First-principles data

## TiCo<sub>2</sub>Al<sub>2</sub> [R3m, No. 160], -3% uniaxial strain along [0001]
PET-OMat-S (machine-learned potential) results
strain energy E<sub>s</sub>: 6.935 meV atom⁻¹
uniaxial stress (tension positive): -5.511 GPa

## LuPd5Al4 [P4/mmm]
LDA (VWN) results
remark: doubtful
density of states within about 0.2 eV of the Fermi energy: 0.386 states/eV per atom

## CoCu<sub>3</sub>Ni<sub>4</sub> [P4/mmm, No. 123]
r²SCAN results
mean atomic volume: 10.9 Å^3/atom

## Ca2AlBiO6 [Fm-3m]
MACE-MPA-0 (machine-learned potential) results
mean atomic volume: 12.7 Å^3/atom